compound; system; theory; remark; result
hydroxylated monoclinic-phase HfO2 (-111), OH site density 2.3 per nm² terminal plus 2.3 per nm² bridging; reaction O-H* + Sn(NMe2)4 → O-Sn(NMe2)3* + HNMe2 (first ligand exchange), lateral cell area of 1.31 nm²; r2SCAN+rVV10; not checked against measurements; "adsorption energy before reaction, E(adsorbed) − E(separated) -2.39 eV; E(separated products) − E(separated reactants) -2.51 eV; energy of the separated products relative to the separated reactants, at the best site found -3.05 eV; reaction energy from separated reactants to adsorbed products, before desorption -3.17 eV; desorption energy of the gas-phase product 0.65 eV"
a-InZnO (In:Zn = 1:3); "Zn atom (bonded to 5 O; 3.64 Å from the defect) at an O vacancy holding one H (charge +1; as H on metal; the missing O was bonded to 1 In and 3 Zn; nearest metals Zn at 1.9 Å, Zn at 2.0 Å, In at 2.3 Å, Zn at 2.4 Å and Zn at 3.1 Å)"; HSE06 on r2SCAN geometries; "such values missed their lab check; a learned potential made the glass"; C_Q(⁶⁷Zn) 17.4 MHz
amorphous SiO2 with 4.1 OH per nm²; "reaction O-H* + MoCl5 → O-MoCl4* + HCl at a full inhibitor layer of trimethoxy(propyl)silane (bound by Si(nPr)(OMe)3 + H* → SiC5H13O2* + CH4O; 2.8 per nm²), 1.45 nm² cell"; HSE06-D3(BJ)//r2SCAN+rVV10; "not checked against measurements; one patch of a glass that a learned potential made; the slab has a lower form"; E(separated products) − E(separated reactants) 1.46 eV
clean surface of InGaZnO4 in the amorphous phase; "O atom (bonded to C; one of 5 alike) of intact adsorbed W(CO)6, surface coverage 0.86 nm⁻²"; r2SCAN+rVV10; "one small patch, and a learned potential made the glass; a bond of the surface opens"; "bonded O–C distance 1.15 Å; z coordinate relative to the highest non-hydrogen atom of the slab without adsorbate -1.0 Å"
gaseous CHCl=CHCl; name: (Z)-1,2-dichloroethylene; ωB97M-V//ωB97X-D3(BJ); the ion is twisted about the double bond; IE_ad 9.37 eV
amorphous Ga-Zn oxide (Ga:Zn = 1:5); "O atom (bonded to 1 Ga and 3 Zn; 2.75 Å from the defect) at interstitial H (charge -1; as H on metal; nearest metals Zn at 1.6 Å, Zn at 2.7 Å, Zn at 2.8 Å, Zn at 3.0 Å and Zn at 3.2 Å)"; HSE06 on r2SCAN geometries; "such values missed their lab check; a learned potential made the glass; usually not the lowest form at this charge; includes a lasting rearrangement of the glass"; ¹⁷O QCC (C_Q) 2.33 MHz
bare Ru(0001); pentakis(dimethylamido)tantalum adsorbed, 1.01 nm² cell; transition-state theory on r2SCAN+rVV10; -; "activation energy for molecular desorption from the Arrhenius equation at 250 °C 2.43 eV; log10 of the pre-exponential factor for molecular desorption in s⁻¹ at 250 °C 23.2; lg(k_des/s⁻¹), molecular desorption, T = 150 °C -5.7; lg(k_des/s⁻¹), molecular desorption, T = 250 °C -0.2; lg(k_des/s⁻¹), molecular desorption, T = 350 °C 3.5; lg(k_des/s⁻¹), molecular desorption, T = 450 °C 6.2"
Si2Cl6 on the 2×1 reconstructed Si(100) surface terminated by one F per dimer atom; undissociated, 0.85 molecules/nm²; rev-vdW-DF2//r2SCAN+rVV10; not checked against measurements; adsorption energy (negative if bound) -0.42 eV
W at the Σ13 symmetric tilt grain boundary of bcc Mo with boundary plane (510) and tilt axis [001]; replacing the least crowded molybdenum atom, one solute atom for every 0.76 nm²; DFT (r2SCAN); this method missed its lab check; impurity segregation energy with respect to the substitutional position in bulk Mo (negative = attractive) 0.09 eV
reaction Ti(cyclo[CCHCHCHCH])Cl3* → TiCl3* + cyclo[CCHCHCHCH]* on Si-terminated TiSi(210) (axes b < c < a); -; rev-vdW-DF2; -; "Ti–C distance in the transition state, breaking bond 3.80 Å; rigid-slab imaginary frequency at the first-order saddle point, given as a positive number 45 cm⁻¹; net adsorbate charge at the transition state from Bader analysis -1.70 e; zero-point energy correction to the forward activation energy 0.00 eV"
reaction Ru(Cp)* → Ru* + (Cp)* on Ru/Si-terminated CsCl-type RuSi(110); -; rev-vdW-DF2; this method puts whole depositions too far uphill; ΔE_rxn (species adsorbed separately) 1.60 eV